DFT results

| Formula | Space group | System | Method | Remark | Result | observed |
|---|---|---|---|---|---|---|
| 3C-SiC | F-43m | -0.5% biaxial strain in the (001) plane | GFN1-xTB (tight binding) | doubtful | direction-averaged hole mass m_h (harmonic mean) 0.726 m₀ | unstrained SiC (3C, F-43m): hole mass 0.45 m_e |
| B1 magnesium oxide | - | pressurized to 4.5 GPa | GGA-PBE | - | direction-averaged hole mass m_h (harmonic mean) 0.858 m₀; G_H 131.1 GPa; Young's modulus (Voigt–Reuss–Hill average) 313.3 GPa; single-crystal elastic constant C11 316.7 GPa; single-crystal elastic constant C12 98.57 GPa | MgO (Fm-3m) at ambient pressure: Young's modulus 305 GPa (ceramic), C11 289 GPa (single crystal, 293 K); MgO (rock salt, Fm-3m) at ambient pressure: shear modulus 130 GPa (293 K); MgO (rocksalt, Fm-3m) at ambient pressure: C12 94 GPa (extrapolated to athermal (static) limit) |
| BeZnS2 | P3m1 | +2% uniaxial strain along [0001] | LDA | - | direction-averaged hole mass m_h (harmonic mean) 0.522 m₀; strain energy E_s 3.516 meV atom⁻¹; uniaxial normal stress (compression negative) 3.587 GPa | - |
| Al3P2N | Cmc21, #36 | - | GGA-PBEsol | - | direction-averaged hole mass m_h (harmonic mean) 0.600 m₀; G_H 56.61 GPa; Young's modulus (Voigt–Reuss–Hill average) 145.8 GPa; largest normal-mode wavenumber at the simulation cell's Brillouin-zone center 630.2 cm-1; ΔH_mix relative to AlN (P63mc) and AlP (P63mc) 95.31 meV atom⁻¹; isotropic Poisson ratio (VRH) 0.288 | - |